Computed values

With PBEsol, we obtain for YAlSe3 [#194] a lattice constant a of 4.264 Å, a lattice constant c of 15.96 Å, a density of 4.663 g/cm³ and a mean distance to the nearest neighbour of 2.574 Å. With PBEsol, we obtain for GaBNP [#156] a lattice constant a of 3.179 Å, a lattice constant c of 5.350 Å, a density of 4.452 g/cm³ and a mean distance to the nearest neighbour of 1.773 Å. Calculations on YTaO4 (yttrium tantalate) [#4] (ε_biax = +2.4% in the (001) plane) with PBEsol yield a lattice constant a of 5.258 Å, a lattice constant b of 5.304 Å, a lattice constant c of 5.241 Å, a density of 7.675 g/cm³, a mean distance to the nearest neighbour of 2.042 Å and a shortest distance from Y to its first shell of neighbours of 2.187 Å. Measurements on unstrained YTaO4 (phase not stated) find a density of 7.5 g/cm³ (Nb-activated phosphor). Calculations on a sheet of Mo2SeS3 (uniaxial strain εxx = -2.4%, x ∥ shortest lattice vector) with PBEsol yield a lattice constant a of 3.095 Å, a lattice constant b of 5.517 Å, a mean distance to the nearest neighbour of 2.400 Å, a height between the outermost atoms of 3.293 Å, a shortest distance from Mo to its first shell of neighbours of 2.377 Å and a longest distance from Mo to its first shell of neighbours of 2.524 Å. Calculations on ScGa2Al3N6 [#8] with PBEsol yield a lattice constant a of 11.61 Å, a lattice constant b of 3.198 Å, a lattice constant c of 7.571 Å, a density of 4.259 g/cm³, a mean distance to the nearest neighbour of 1.913 Å and a β of the conventional cell of 104.2 °. Calculations on high-temperature clinoenstatite (magnesium metasilicate) (ε_biax = -0.75% in the (001) plane) with PBE yield a lattice constant a of 10.11 Å, a lattice constant b of 8.788 Å, a lattice constant c of 5.385 Å, a density of 3.012 g/cm³, a mean distance to the nearest neighbour of 1.709 Å and a shortest distance from Si to its first shell of neighbours of 1.604 Å. In the lab, unstrained MgSiO3 (orthorhombic) shows a density of 3.198 g/cm³ (single crystal, 298 K, X-ray density). With PBEsol, we obtain for BaHg2Si2Se7 [#7] a lattice constant a of 7.106 Å, a lattice constant b of 7.561 Å, a lattice constant c of 14.45 Å, a density of 5.512 g/cm³, a mean distance to the nearest neighbour of 2.423 Å and a β of the conventional cell of 117.0 °. Calculations on YInAl2O6 [#155] with PBEsol yield a lattice constant a of 5.222 Å, a lattice constant c of 12.72 Å, a density of 5.864 g/cm³ and a mean distance to the nearest neighbour of 1.945 Å.